According to WC, a film, in (10-10) orientation, of magnesium cadmium sulfide (MgCd2S3) (~10 Å thick ({211} of the parent cubic lattice)) has a theoretical lowest direct bandgap of 0.647 eV.
At the DFT-HSE06 level, the tetragonal RbK2H2F(100) surface [I4/mmm] (7.9 Å thick) shows a conduction band minimum below the vacuum level of 0.73 eV.
According to DFT-r2SCAN, tetragonal BaAg2GeSe4 [I-42m] has a crystal density of 5.724 g/cm³, a mean nearest-neighbour distance of 2.577 Å, a unit-cell parameter a of 7.154 Å, a cell length c of 8.407 Å and a mean shortest distance from Se to any other atom of 2.363 Å. Experiment gives BaAg2GeSe4 (orthorhombic, I222) a density of 5.687 g/cm³ (X-ray density).
According to PBEsol+U, the (010) surface of Sc2MnNiO6 [P21/c] (5.3 Å film) (remark: not the ground state) has a valence band maximum below the vacuum level of 5.83 eV.
According to HSE06+D3, triclinic Hf5ZrS2Se10 [P1] has a mean atomic volume of 25.2 Å³/atom.
According to MACE-MPA-0 (machine-learned potential), a neutral O vacancy (site 1 of 6) in triclinic strontium hafnium titanium oxide (Sr4Hf3TiO12) [P-1] (40 atoms per supercell, pure elements as reference) has an E_f of 6.23 eV.
At the DFT-PBEsol level, Bi substituting for Ti in rhombohedral titanium indium nitride (Ti3InN) [R-3m] (1 in every 21 substituted) shows a unit-cell parameter a of 5.993 Å, a cell length c of 7.251 Å, a ⟨dNN⟩ (dopant site, 2-fold coordination) of 2.613 Å and a volumetric strain based on volume per atom of 3.038 %.
At the MACE-MPA-0 (machine-learned potential) level, Fe substituting for Al (site 2 of 3) in hexagonal intermetallic WAl5 [P6_322] (1 in every 40 substituted) shows a substitution energy E_sub of 0.22 eV.
According to PET-OMAD-S (machine-learned potential), hexagonal strontium zinc silicide (SrZnSi) [P6_3/mmc] has a mean atomic volume of 23.0 Å³/atom.
According to DFT-HSE06, a (10-10) slab of hexagonal potassium uranium fluoride (K2UF6) [P-62m] (5.7 Å thick) has a valence band maximum below the vacuum level of 4.88 eV.
At the DFT-PBEsol level, tetragonal intermetallic SrMgHfPt2 [I-4m2] shows a mean atomic volume of 22.0 Å³/atom.
According to r2SCAN+rVV10, a 2D sheet of trigonal manganese chromium oxide (MnCr2O8) [P-3] (2-layer-thick film) has an electron effective mass of 2.29 mₑ.
At the r2SCAN+rVV10 level, monoclinic intermetallic Co2Ag2CuRu [C2/m] shows a density of states within about 0.4 eV of the Fermi energy of 0.600 states/eV per atom, a spin polarization around the Fermi energy of -45.61 % and a largest atomic spin magnetic moment of 2.090 Bohr magnetons.
At the DFT-PBEsol level, a neutral Ta vacancy (site 1 of 3) in monoclinic Ta6Nb2CN3 [P2/m] (24 atoms per supercell, pure elements as reference) shows an E_f of 4.48 eV.
At the DFT (LDA) level, the cubic ordered NbW0.5Mo0.5(110) surface [Fm-3m] (6.8 Å thick) (remark: doubtful: it includes the strain energy of another functional's geometry) shows a γ_surf of 3.29 J/m2.
According to optB88-vdW, rhombohedral calcium ruthenium copper oxide (Ca2RuCuO6) [R3] (remark: doubtful: it includes the strain energy of another functional's geometry) has a formation energy from the elements of -2.03 eV per atom.
At the DFT-HSE06 level, tetragonal Y3Te2Se [I4/mmm] shows a density of states within about 0.2 eV of the Fermi energy of 0.428 states/eV per atom.
At the AM05 level, neutral interstitial H in monoclinic Cd2Zn3STe4 [Cm] (40 atoms per supercell, pure elements as reference) (remark: doubtful: it includes the strain energy of another functional's geometry) shows an E_f of 0.72 eV.
At the SCAN+rVV10 level, W substituting for Ta (next to 6 Mo and 2 Ta) in trigonal intermetallic Ta2Mo [P-3m1] (1 in every 24 substituted) shows a density of states within about 0.4 eV of the Fermi energy of 0.918 states/eV per atom.
According to DFT-PBEsol, the (001) surface of Au4Al [P213] (6.9 Å film) has a γ_surf of 1.18 J/m2.
At the DFT-PBEsol level, orthorhombic intermetallic Ta5Co [Cmmm] shows a lowest ω_opt(Γ) (< 0 if imaginary) of 96.56 cm-1.
At the DFT-HSE06 level, a (10-10) slab of rhombohedral indium nickel fluoride (InNiF6) [R-3] (5.8 Å thick) shows a largest atomic spin magnetic moment of 2.187 Bohr magnetons.
At the DFT-PBEsol level, HgHfTiAg [Cmm2] shows a unit-cell parameter a of 4.399 Å, a b of 4.388 Å, a cell length c of 7.747 Å, a crystal density of 11.88 g/cm³, a mean nearest-neighbour distance of 2.911 Å and a mean bond length at the Hg site for 12-fold coordination of 2.977 Å.
At the SevenNet-l3i5 (machine-learned potential) level, orthorhombic beryllium cadmium telluride (BeCd4Te5) [Imm2] shows a mean atomic volume of 33.4 Å³/atom.